Computed values

| formula | symmetry | theory | calculated smallest direct band-gap energy Eg,dir [eV] |
|---|---|---|---|
| monoclinic palladium sulfite (PdSO3) | No. 11 | DFT-HSE06 | 2.70 |
| tetragonal ordered Mg0.8Zn0.2Se | No. 82 | r2SCAN+rVV10 | 3.01 |